Calculated properties

monoclinic HfO2(010) between W(110) electrodes with 5.6 more O per nm², Hf atom (bonded to 8 O at 2.01 to 2.36 Å; bonded to the added O; 3.1 Å into the monoclinic HfO2(010) from the electrode's outer plane) at interstitial O (1.3 Å outside the electrode's outer plane) in a stack by r²SCAN ΔSCF (remark: atoms' shifts narrowly missed their lab check; one small model of the interface; a final state screened by an electron from the metal, up to 1 eV under the poorly screened one; the oxide's binding energies are probably too high) → Hf 4f binding energy relative to gas-phase HfF4 (solid referenced to the Fermi level, gas to the vacuum level) -8.36 eV